Calculated properties

Task: estimate the DFT-r2SCAN result for Bi(HSeO3)(SeO3) (Cmc21).
Answer: powder d$_{eff}$ 1.25 pm/V, d$_{max}$ for E(2ω) ∥ E(ω) 2.07 pm/V and Miller δ 0.099 pm/V

Task: estimate the DFT-r2SCAN result for tellurium dioxide (C2, no. 5).
Answer: powder d$_{eff}$ 5.77 pm/V, d$_{max}$ for E(2ω) ∥ E(ω) 7.69 pm/V and Miller δ 0.135 pm/V

Q: What does DFT-r2SCAN give for Bi$_2$Cu$_2$O$_2$SeS (P4mm, no. 99)?
A: The powder d$_{eff}$ is 2.25 pm/V, the d$_{max}$ for E(2ω) ∥ E(ω) is 5.45 pm/V and the Miller δ is 0.002 pm/V.

Q: What does DFT-r2SCAN give for Ba(OH)$_2$·H$_2$O (Pmc2$_1$, no. 26)?
A: The powder d$_{eff}$ is 0.61 pm/V, the d$_{max}$ for E(2ω) ∥ E(ω) is 0.96 pm/V and the Miller δ is 0.117 pm/V.